| Formula | Case | Theory | Remark | EB(Ti 2p3/2) − EB(substrate Ti 2p3/2) [eV] |
|---|---|---|---|---|
| hydroxylated anatase TiO2 (001) facet with 4.7 singly coordinated OH groups per nm² | surface Ti atom (bonded to 4 O, and to 2 F of the adsorbate; 1.6 Å below the adsorbate-free surface's top heavy atom) beside reacted NF3 (split into NO (with O from the slab, with no bond to the surface) and 3 × F (on Ti)), adsorption density 0.78 nm⁻² | HSE06 ΔSCF on r2SCAN+rVV10 geometries | its lab check passed, but had no case like this; the real surface's full reconstruction is left out; other products may be lower; less sure for a transition metal in a compound | 0.12 |